Q: What does RPBE//rev-vdW-DF2 give for CH3C(C)(CH3)NH2 adsorbed on Rh(111) (remark: the same calculation in rev-vdW-DF2 missed its lab check)?
A: The reaction energy to form it from the gases CH4, NH3 and H2 is 4.06 eV.

Task: estimate the r2SCAN+rVV10//rev-vdW-DF2 result for CH3C(O)2CHC(CH)O adsorbed on Ru(10-11) (remark: the same calculation in rev-vdW-DF2 missed its lab check).
Answer: reaction energy to form it from the gases CH4, H2O and H2 4.59 eV

Task: estimate the optB88-vdW//rev-vdW-DF2 result for CHC on Ir(111) with 4.8 preadsorbed CH3C per nm² (surface cell area 1.03 nm²) (remark: the same calculation in rev-vdW-DF2 missed its lab check on clean surfaces).
Answer: formation energy relative to CH4(g) and H2(g) 3.11 eV and ΔΔE_ads vs. clean surface (positive = weaker binding) 0.49 eV

Task: estimate the HISS result for amorphous InGaZnO4 containing an O_i defect (at a site where it rests at charge 0 as a peroxide ion, with O bonded to In at 2.22 Å, and O bonded to Ga at 1.92 Å, Ga at 2.08 Å, In at 2.39 Å, Fermi level at the conduction band minimum, against ½O2) (remark: a learned potential made the glass; not checked against measurements, and a related check on crystals missed; a single hole may be bound too weakly; one site in one model; includes a lasting rearrangement of the glass).
Answer: defect formation energy, q = -1 -0.23 eV

Q: What does optB88-vdW//rev-vdW-DF2 give for NH2 adsorbed on Mo(110) precovered with 2.7 N(CH3)2 per nm² (1.12 nm² cell) (remark: the same calculation in rev-vdW-DF2 missed its lab check on clean surfaces)?
A: The formation energy relative to NH3(g) and H2(g) is -1.24 eV and the ΔΔE_ads vs. clean surface (positive = weaker binding) is 0.02 eV.

Q: What does r2SCAN+rVV10//rev-vdW-DF2 give for SiIOC(CH3)(CHC(CH3)(O)) adsorbed on Si-terminated MnP-type RhSi(011) (axes b < a < c) (remark: the same calculation in rev-vdW-DF2 missed its lab check)?
A: The formation energy w.r.t. CH4(g), H2O(g), SiH4(g), HI(g) and H2(g) is 1.42 eV.

Q: What does rev-vdW-DF2 give for HCO adsorbed on NiAl(110) exposing both Al and Ni atoms (remark: this method missed its lab check)?
A: The reaction energy to form it from the gases CH4, H2O and H2 is 1.67 eV.

Task: estimate the RPBE//rev-vdW-DF2 result for Ti(C2H5)F3 adsorbed on the Al-terminated Al3Ti(110) surface (remark: the same calculation in rev-vdW-DF2 missed its lab check).
Answer: formation energy taking Ti(s), CH4(g), HF(g) and H2(g) as the reference states -3.61 eV